At the r2SCAN+rVV10 level, a two-dimensional crystal of trigonal MnS2 in P-3m1 (2 layers thick) shows a cleavage energy of 0.33 J/m².
At the rVV10 level, a sheet of WMoSe2Te2 in Cm (2 layers) shows a cleavage energy of 0.45 J/m².
According to r2SCAN+D3(BJ), a two-dimensional crystal of orthorhombic GaInSe2 in Pmm2 (2 layers thick) has a cleavage energy of 0.26 J/m².
At the PET-OMat-S+D3(BJ) (machine-learned potential) level, a two-dimensional crystal of monoclinic Mo3Se4Te4W in Cm (1L) shows a cleavage energy of 0.60 J/m².